Calculated properties

1. La₂Au₂AlInGa₄ [#25]: MACE-MPA-0 (machine-learned potential) G_Hill 32.99 GPa, Hill Young's modulus EH 86.24 GPa, Poisson's ratio (Voigt–Reuss–Hill average) 0.307, isotropic aggregate VP 3.779 km/s, transverse elastic wave velocity in the polycrystal 1.994 km/s, θD from elastic constants 237.3 K